Crystal; Space group; System; Method; Remark; E_f [eV]
BaPd2PAs; P4/mmm; neutral antisite palladium on the phosphorus sublattice, 30-atom cell, from the pure elements; DFT-PBE; doubtful: it includes the strain energy of another functional's geometry; 0.60
Hf3TaNb2C6; P-3m1; neutral Hf vacancy (site 2 of 2), 36-atom cell, from the pure elements; SevenNet-0 (machine-learned potential); -; 5.73
HfTaNbC3; Imm2; neutral antisite hafnium on the tantalum sublattice, 30-atom cell, from the pure elements; MS2; doubtful: it includes the strain energy of another functional's geometry; -0.90
NbWS2Te2; P-6m2; neutral tellurium self-interstitial, 24-atom cell, from the pure elements; SevenNet-0 (machine-learned potential); doubtful: it includes the strain energy of another functional's geometry; 3.97
Au5CuSn6; C2/m; neutral missing tin atom (next to 4 Au and 2 Cu), 36-atom cell, from the pure elements; DFT-r2SCAN; doubtful: it includes the strain energy of another functional's geometry; 1.01
Co4NiSi10; P-1; neutral antisite nickel on the cobalt sublattice (site 2 of 2), 30-atom cell, from the pure elements; DFT (LDA); doubtful: it includes the strain energy of another functional's geometry; 0.08
InGaAl2O6; Cm; neutral missing aluminum atom (6-fold site), 30-atom cell, from the pure elements; MACE-MPA-0 (machine-learned potential); -; 11.77
CaBr2 (calcium bromide); -; neutral missing bromine atom in a sheet, 36-atom cell, Br-rich; PBE+D3(BJ); doubtful: it includes the strain energy of another functional's geometry; 4.43
NbMoSe4; P-6m2; neutral Mo-on-Se antisite (next to 3 Mo), 24-atom cell, from the pure elements; DFT (LDA); doubtful: it includes the strain energy of another functional's geometry; 4.72
WGeSi; I4mm; neutral missing silicon atom, 27-atom cell, from the pure elements; MS2; doubtful: it includes the strain energy of another functional's geometry; 1.86
Ti2N2ClBr; R3m; neutral Ti vacancy (site 2 of 2), 24-atom cell, from the pure elements; PBE+D3(BJ); -; 10.38
zincblende cuprous iodide; -; neutral missing copper atom, 32-atom cell, I-rich; DFT (LDA); -; -1.31
BaZnAsF; P4/nmm; neutral Ba vacancy, 32-atom cell, from the pure elements; DFT-PBE; doubtful: it includes the strain energy of another functional's geometry; 5.75
GaAl6; C2/m; neutral Al vacancy (next to 12 Al), 35-atom cell, Al-rich; DFT-PBE; doubtful: it includes the strain energy of another functional's geometry; 0.62
MgCd3Zn2O6; P3m1; neutral missing oxygen atom (site 3 of 6), 36-atom cell, from the pure elements; MACE-MPA-0 (machine-learned potential); -; 3.56
hexagonal rhodium monoboride; -; neutral missing boron atom, 32-atom cell, B-rich; PET-OMat-S (machine-learned potential); -; 0.91
ordered Hf0.5Zr0.5O2; P-4m2; neutral copper interstitial, 24-atom cell, from the pure elements; DFT-PBE; doubtful: it includes the strain energy of another functional's geometry; 6.42
Sc2AlGaN4; P4/mmm; neutral missing nitrogen atom (next to 1 Al, 1 Ga and 4 Sc), 32-atom cell, from the pure elements; DFT-PBE; -; 2.59
ScNi2; Fd-3m; neutral nitrogen interstitial, 24-atom cell, Ni-rich; MACE-MPA-0 (machine-learned potential); -; 0.04
WMoSeTe3; P3m1; neutral antisite tungsten on the selenium sublattice, 24-atom cell, from the pure elements; PET-OMAD-S (machine-learned potential); doubtful: it includes the strain energy of another functional's geometry; 5.41
alpha-lithia; -; neutral missing lithium atom, 48-atom cell, Li-rich; DFT-PBEsol; -; 3.64
AlB2-type titanium diboride; P6/mmm; neutral missing titanium atom, 24-atom cell, B-rich; DFT (LDA); doubtful: it includes the strain energy of another functional's geometry; 2.78
RbLuO2; R-3m; neutral hydrogen interstitial, 28-atom cell, from the pure elements; MACE-MPA-0 (machine-learned potential); -; 0.48
Ti3Mo3Al2C4; P3m1; neutral missing titanium atom (site 2 of 3), 48-atom cell, from the pure elements; SevenNet-l3i5 (machine-learned potential); -; 3.53